First-principles data

Calculations on the etch step F(g) → F (on the site's own Si), with the surface's Si-Si parted (the first reaction of F• near the Si-Ge dimer bond of (*GeF)(*Si)2SiF) on Si$_{0.5}$Ge$_{0.5}$(100)-(2×1) with one F per dimer atom (before the step the site Si has bonds of 1.59 (to F), 2.35 and 2.36 (to Si) and 2.47 Å (to Ge), 1.22 nm² slab cell) with rev-vdW-DF2//r2SCAN+rVV10 (remark: not checked against measurements; its electronic state is in doubt; one random arrangement of the alloy) yield a reaction energy (from the separated reactants to the product) of -3.78 eV. Calculations on the SiF$_3$-NHSiH$_3$ + NH$_4$⁺/HF$_2$⁻ reaction in water (Si–N cleavage, silicon nitride cluster model) (associative mechanism, 3 additional explicit waters, preformed etchant complex at 1 mol/L) with PBE0-D3(BJ)/SMD//B3LYP-D4 (remark: this method missed its lab check) yield a Gibbs energy of the third intermediate relative to the separated reactants (adduct, 25 °C) of -45.2 kJ/mol and a Gibbs energy of the fourth transition state relative to the separated reactants (2 H transfers, 25 °C) of -34.1 kJ/mol. Calculations on the recoil ejection of Br from the surface of hydroxylated α-Al2O3(0001), with 15.3 bridging OH per nm², then modified (OH replaced by Br: 0.7 per nm²) (kick along the outward normal to the Br atom, which has 1 Br-Al bond to the surface and is outermost, 1.37 nm² cell at 0 K) with r2SCAN molecular dynamics (remark: not checked against measurements; it probably comes clear as an ion, and the cost of making it neutral is counted) yield an outward kinetic energy left to the Br once it has escaped (estimated after a recoil of 5.596 eV) of 0.12 eV. Calculations on an N atom (bonded to 2 Si at 1.69 to 1.75 Å and 1 Al at 1.76 Å; bonded to the added Al; 3.0 Å into the amorphous Si3N4 from the interface) at a Si dangling bond (backed by three N) with Al in place of the Si (charge 0; 1.8 Å into the amorphous Si3N4 from the interface) in a stack of SiO2 on Si3N4 with PBEsol ΔSCF on HSE06 geometries (remark: atoms' shifts narrowly missed their lab check; one small model of the interface) yield a core-level N 1s binding-energy shift (relative to the same atom without the defect) of -0.35 eV, an initial-state part of the N 1s shift (relative to the same atom without the defect) of -0.26 eV and a final-state (screening) part of the N 1s shift (relative to the same atom without the defect) of -0.09 eV. Calculations on a surface Mo atom (bonded to 10 Mo, and to Co of the adsorbate; 0.1 Å above the adsorbate-free surface's top heavy atom) beside intact adsorbed CoCp2 on bare Mo(110) (coverage 0.89 per nm²) with RPBE ΔSCF on r2SCAN+rVV10 geometries (remark: its lab check passed, but had no case like this; partly dissociated, with a bond stretched by over 18%) yield a core-level Mo 3d5/2 binding energy (from the Fermi level, calibrated to one measured line) of 227.84 eV and a core-level Mo 3d5/2 binding-energy shift (relative to the substrate's own line) of -0.06 eV. With ωB97M-V/SMD//B3LYP-D4, we obtain for the aqueous cleavage of the Si-C bond of SiF3-CH=CH2 (a cluster model of a low-k film, as made or after a plasma) by acid hydrolysis with H3O⁺ (3 further explicit waters, etchant at 1 mol/L, associative path) (remark: this method missed its lab check; no saddle was found, so a constrained structure stands in for it; probably too high, as the hydronium must stay beside the bond) an electronic energy of the first transition state relative to the separated reactants (Si-O forms) of -2.5 kJ/mol. With HSE06 on r2SCAN geometries, we obtain for a Zn atom (bonded to 4 O and 1 H; to 4 O without the defect; 1.88 Å from the defect) at an O vacancy with one H 3.9 Å away (charge -1; as H on metal; the missing O was bonded to 1 In and 3 Zn; the metals nearest to the vacant site are Zn at 1.5 Å, Zn at 1.7 Å, Zn at 1.8 Å, Zn at 2.6 Å and Zn at 2.9 Å) in amorphous In-Zn oxide (In:Zn = 1:3) (remark: such values missed their lab check; a learned potential made the glass; metals trap two of the electrons, and in HSE06 such forms are almost never as stable as charge +1) a quadrupole coupling C_Q of ⁶⁷Zn of -18.4 MHz. Calculations on theta-phase CuAl$_2$, (112)[1$\bar{1}$0] symmetric tilt GB, Mo on Al site (Al substitutional site, 1.1 Å off the boundary plane, 1 solute/0.83 nm²) with r2SCAN (remark: not checked against measurements) yield a segregation energy from a substitutional site in bulk CuAl2 (negative if bound) of -0.64 eV. With RPBE on rescaled r2SCAN geometries, we obtain for a suspended (001)-oriented film, 1.05 nm in thickness, of dinickel silicide (Pnma) (18-atomic-layer slab, both surfaces Ni-terminated, unrelaxed spacing of 0.64 Å to the subsurface Si layer, T = 300 K, transport along [010]) (remark: not checked against measurements) a ballistic conductance per width (Fermi level shifted by -0.2 eV) of 6.35 G₀/nm, a ballistic conductance per width (Fermi level shifted by -0.1 eV) of 7.75 G₀/nm, a ballistic conductance per width (Fermi level shifted by +0.1 eV) of 8.44 G₀/nm and a ballistic conductance per width (Fermi level shifted by +0.2 eV) of 10.1 G₀/nm. Calculations on S$_{N}$-F$_{N}$ in wurtzite gallium(III) nitride (total magnetic moment 1 μB for q = +2 and 0 μB for q = +1) with DD-r2SCAN (remark: one charge is never the lowest (negative U); the pair isn't bound at some charges) yield a transition level above valence band (+2/+1) of 1.81 eV and a transition level below conduction band (+2/+1) of 1.88 eV. Calculations on the Al recoil in aluminum nitride (P6$_3$mc) (wurtzite, PKA bonded to 4 N, 192-atom supercell at 0 K, recoil along [-0.52 1 -0.48 0.13], 41° from the nearest bond direction, impact parameter 0.4 Å to the Al atom 3.1 Å ahead, single trajectory at 61.6 eV recoil energy) with r2SCAN molecular dynamics yield a potential energy over the perfect crystal's (at 36.14 fs) of 36.96 eV, a potential energy over the perfect crystal's (at 54.12 fs) of 44.64 eV, a potential energy over the perfect crystal's (at 80.07 fs) of 42.96 eV, a potential energy over the perfect crystal's (at 121.36 fs) of 37.66 eV, a potential energy over the perfect crystal's (at 182.47 fs) of 35.61 eV and a potential energy over the perfect crystal's (at 271.26 fs) of 31.06 eV. Calculations on Be$_{Zr}$ in baddeleyite (zirconium oxide) with r2SCAN (remark: this charge state isn't settled) yield a displacement of the Be atom from the lattice site (charge +2) of 1.10 Å. Calculations on Sr$_{La}$-Si$_{La}$ in hexagonal lanthanum(III) oxide (charge +1, spin 1/2, about C1 symmetry, nucleus: O with 4 La at 2.37 to 2.45 Å, 2.88 Å from the atom with the most spin) with r2SCAN on HSE06 geometries (remark: a lower, rearranged state exists; in a test radical the isotropic part was over 25% off the all-electron value) yield an isotropic ¹⁷O hyperfine coupling a of -7.31 MHz and an axial ¹⁷O hyperfine coupling b (A∥ = a + 2b) of -8.21 MHz. Calculations on aqueous [TiO(C4H6O5)(H2O)4]²⁺ (distorted octahedral, singlet, ligand bound by 1 carboxyl O, protonated at alcohol O and carboxyl O ×2; ligand, in any protonation state: L-malate) with ωB97M-V/SMD//B3LYP-D4 with no outer waters yield a Wiberg bond order from Ti to the ligand's carboxyl O of 0.14, a Wiberg bond order from Ti to oxo of 2.12, a lowest Wiberg bond order from Ti to water of 0.38 and a highest Wiberg bond order from Ti to water of 0.43. Calculations on EtOH adsorbed on bare 4H-SiC(11-20) (coverage 0.93 per nm², intact) with HSE06-D3//r2SCAN+rVV10 (remark: the same calculation in r2SCAN+rVV10 missed its lab check; at best metastable, as a reacted form is lower in r2SCAN+rVV10) yield an adsorption energy (negative if bound) of -1.86 eV. With PBE0-D3(BJ)/SMD//B3LYP-D4 with no outer waters, we obtain for the aqueous conversion of [WO(C2O4)3]²⁻ (pentagonal bipyramidal, singlet, ligand bound by 6 carboxyl O) to [WO(C2HO4)(C2O4)2(OH)]²⁻ (pentagonal bipyramidal, singlet, ligand bound by 5 carboxyl O, protonated at carboxyl O) (balanced by liquid water; ligand, in any protonation state: oxalate) (remark: not checked against measurements) a standard Gibbs energy change at 25 °C of 26.8 kJ/mol. With r2SCAN-D4//ωB97X-D3(BJ), we obtain for the gas-phase oxidative addition Mo(EtCp)2 + CH3CH2I → Mo(C2H5)(EtCp)2I (remark: the same calculation in ωB97M-V missed its lab check on activation energies; backside and radical paths weren't searched) an activation enthalpy at 298 K (from separated reactants, singlet path) of 33.9 kJ/mol. Calculations on the 12 O atoms (those within 4 Å of the defect) at an O vacancy holding one H (charge +1; as H on metal; the missing O was bonded to 4 Zn; nearest metals Zn at 1.9 Å, Zn at 1.9 Å, Zn at 2.1 Å, Zn at 2.6 Å and Zn at 3.2 Å) in amorphous In-Zn oxide (In:Zn = 1:5) with r2SCAN (remark: not checked against measurements; a learned potential made the glass; without the cell's charged background, about 0.2 eV higher per unit of positive charge) yield a mean initial-state O 1s binding-energy shift (relative to the same atoms without the defect) of 0.15 eV. With HSE06, we obtain for Ge on Y's site next to Zr on Y's site in cubic Y2O3 (Ia-3) (charge +1, spin 1/2, on the Y site with 6 O at a mean 2.28 Å and the Y site with 6 O at a mean 2.28 Å, about C1 symmetry, nucleus: O with 1 Zr at 2.00 Å and 2 Y at 2.21 to 2.30 Å, 3.04 Å from the atom with the most spin) (remark: this charge is never the stable one) an isotropic ¹⁷O hyperfine coupling a of -29.8 MHz, an axial ¹⁷O hyperfine coupling b (A∥ = a + 2b) of -5.83 MHz, a net spin on the atom (in its Voronoi cell) of 0.053 electrons, a net s spin on the atom (in its PAW sphere) of 0.004 electrons and a net p spin on the atom (in its PAW sphere) of 0.028 electrons. With binary-encounter-Bethe (BEB) theory on Hartree-Fock orbitals with an ωB97M-V threshold, we obtain for gaseous CrO2(NMe2)2 (name: bis(dimethylamido)dioxochromium) (remark: not checked against measurements; its ionization threshold is unsure) an electron-impact ionization rate coefficient (Maxwellian electrons, kT = 2 eV) of 5e-16 m³/s, an electron-impact ionization rate coefficient (Maxwellian electrons, kT = 3 eV) of 3.4e-15 m³/s, an electron-impact ionization rate coefficient (Maxwellian electrons, kT = 5 eV) of 2.1e-14 m³/s and an electron-impact ionization rate coefficient (Maxwellian electrons, kT = 10 eV) of 1.2e-13 m³/s. Calculations on the reaction HI* → H* + I* on Ir(111) precovered with 2.5 Me-amd per nm² (1.61 nm² cell, Me-amd: N,N'-dimethylacetamidinate) with harmonic transition-state theory on rev-vdW-DF2 (remark: this method missed its lab check on clean surfaces' barriers; the saddle is mainly another motion than the bond's breaking) yield a log10 of the forward rate constant in s⁻¹ (200 °C) of 10.3, a log10 of the forward rate constant in s⁻¹ (300 °C) of 10.8, a log10 of the forward rate constant in s⁻¹ (400 °C) of 11.1 and a log10 of the backward rate constant in s⁻¹ (300 °C, per site at unit coverages) of -3.0. With RPBE//r2SCAN+rVV10, we obtain for the reaction O-ZnMe* + NH3 → O-Zn(NH2)* + CH4 (co-reactant's ligand exchange; following O-H* + ZnMe2 → O-ZnMe* + CH4; the grafted Zn is bonded to one O of the surface) on OH-terminated α-cristobalite SiO$_2$(101) with 4.9 OH nm⁻² as single silanols (periodic cell with a 1.63 nm² cross section) (remark: not checked against measurements) an adsorption energy before reaction (negative if bound) of -0.40 eV, a reaction energy (from the separated reactants to the separated products) of -0.19 eV, a reaction energy (from the separated reactants to the separated products, at the best site found) of -0.33 eV, a reaction energy (from the separated reactants to the adsorbed products, before desorption) of 0.05 eV and a desorption energy of the gaseous product of -0.24 eV. With transition-state theory with Eckart tunneling on r2SCAN-D4//ωB97X-D3(BJ), we obtain for the gas-phase proton-transfer reaction Ta(OH)$_2$Br$_3$ + H$_2$O → Ta(OH)$_3$Br$_2$ + HBr (remark: the same calculation in ωB97M-V missed its lab check on rates; a lower saddle may exist) a log10 of the rate constant in cm³ molecule⁻¹ s⁻¹ (100 °C, high-pressure limit) of -12.8, a log10 of the rate constant in cm³ molecule⁻¹ s⁻¹ (200 °C, high-pressure limit) of -13.1, a log10 of the rate constant in cm³ molecule⁻¹ s⁻¹ (300 °C, high-pressure limit) of -13.3 and a log10 of the rate constant in cm³ molecule⁻¹ s⁻¹ (400 °C, high-pressure limit) of -13.4. Calculations on a C atom (bonded to 2 H, C and Zn; C-C 1.53 Å, C-Zn 1.92 Å) of intact adsorbed ZnEt2 on fluorinated monoclinic HfO$_2$($\bar{1}$11) surface (18.3 F/nm²) (adsorption density 0.76 nm⁻²) with r2SCAN ΔSCF on r2SCAN+rVV10 geometries (remark: its lab check passed, but had no case like this; the surface is metastable, as it has a lower form; a bond of the surface opens) yield a core-level C 1s binding energy (from the vacuum level of the adsorbate-free surface, calibrated to one measured line) of 289.06 eV. Calculations on an O atom (bonded to 1 Si at 1.60 Å and 1 Ga at 1.81 Å with an angle of 120°; 3.1 Å from the defect's centre; 1.0 Å into the amorphous SiO2 from the interface at the metal face (0001) of Al0.25Ga0.75N) at a Ga dangling bond (backed by three N) (charge -1; 0.2 Å into the Al0.25Ga0.75N from the interface at the metal face (0001) of Al0.25Ga0.75N) in a stack of SiO$_2$/Al$_{0.25}$Ga$_{0.75}$N structure with polar interfaces with PBEsol ΔSCF on HSE06 geometries (remark: atoms' shifts narrowly missed their lab check; one small model of the interface) yield a core-level O 1s binding-energy shift (relative to the mean line inside the amorphous SiO2 without the defect) of -2.11 eV, an initial-state part of the O 1s shift (relative to the mean line inside the amorphous SiO2 without the defect) of -1.14 eV and a final-state (screening) part of the O 1s shift (relative to the mean line inside the amorphous SiO2 without the defect) of -0.97 eV. With optB88-vdW//rev-vdW-DF2, we obtain for the reaction CH3OH* → CH2OH* + H* on Ru(0001) precovered with 1.3 dmpd per nm² (1.59 nm² cell, dmpd: 2,4-dimethylpentadienyl) (remark: the same calculation in rev-vdW-DF2 missed its lab check on clean surfaces' barriers; any barrier to entering the layer is left out) an energy of the transition state relative to the gas-phase reactant of 0.14 eV. Calculations on AlH2(acac) adsorbed on Al-terminated Ni2Al3(10-11) (acac: acetylacetonate) with optB88-vdW//rev-vdW-DF2 (remark: the same calculation in rev-vdW-DF2 missed its lab check on binding energies; a bond is so stretched that an adsorbate may be little more than its pieces) yield a harmonic free energy of adsorption at 10 Pa (200 °C) of -1.58 eV, a harmonic free energy of adsorption at 10 Pa (300 °C) of -1.25 eV and a harmonic free energy of adsorption at 10 Pa (400 °C) of -0.93 eV. Calculations on an extra Sc atom in porous OSG (SiCOH) with CH3:Si = 2:3 (charge 0 e, most stable site in each amorphous cell, cell-averaged) with r2SCAN (remark: the glass is a bond-switching model) yield a Bader charge of Sc of 1.92 e and a net spin moment of 1 μB. Calculations on He$_{i}$ in anatase titania (I4$_1$/amd) (in the energetically most favorable arrangement on its migration route) with HSE06 (remark: not checked against measurements) yield a relaxation volume (charge 0) of 2.4 Å³. Calculations on a suspended (110)-oriented film, 0.7 nm in thickness, of niobium metal (Im$\bar{3}$m) (3-atomic-layer slab, ordered H adsorption on the top side at a coverage of 6.4 × 10¹⁴ atoms/cm²) with r2SCAN yield a density of states at the Fermi level (per atom of the conductor) of 1.10 states/(eV atom). With HSE06 ΔSCF on r2SCAN+rVV10 geometries, we obtain for a surface O atom (bonded to 2 In, and to N of the adsorbate; 0.1 Å below the adsorbate-free surface's top heavy atom) beside reacted NF3 (split into NO (with O from the slab, on O) and 3 × F (on In)) on bare (111) surface of cubic bixbyite In$_2$O$_3$ (adsorption density 0.56 nm⁻²) (remark: its lab check passed, but had no case like this; other products may be lower; less sure, as electrons probably drifted into a level that the hole pulls down) a core-level O 1s binding energy (from the vacuum level of the adsorbate-free surface, calibrated to one measured line) of 537.33 eV and a core-level O 1s binding-energy shift (relative to the substrate's own line) of 2.43 eV. With HSE06, we obtain for Fe$_{Ga}$-Ca$_{Ga}$ in β-gallia (energetically preferred configuration in each charge state) (remark: not checked against measurements) a transition level above valence band (+1/0) of 0.61 eV, a pressure coefficient of the transition level's height above the valence band (+1/0) of 18 meV/GPa and a pressure coefficient of the transition level's depth below the conduction band (+1/0) of 28 meV/GPa.